CHGNet 0.3.0+D3(BJ) (machine-learned potential) gives rhombohedral MgZnO<sub>2</sub> (R-3m, no. 166) an atomic volume of 9.6 Å^3/atom.
DFT-LDA predicts that a neutral Si-on-C antisite (next to 3 Si and 1 V) in VSiC2 (P63mc) (32-atom cell) has a DOS within ~0.4 eV of E<sub>F</sub> of 0.534 states/eV per atom.
GGA-PBE predicts that a Ba<sub>Rb</sub> center in rhombohedral RbCl (R-3m, no. 166) (25% Ba doping, +1% biaxial strain in the (111) plane) has a lattice parameter a of 5.713 Å, a unit-cell parameter c of 6.797 Å, a mean dopant-site bond length (CN = 8) of 3.465 Å and a change in average atomic volume of -0.399 %.
GGA-PBEsol predicts that a neutral N<sub>i</sub> center in monoclinic AuSn<sub>4</sub> (C2/c, no. 15) (30 atoms per supercell) has a DOS within ~0.4 eV of E<sub>F</sub> of 0.400 states/eV per atom.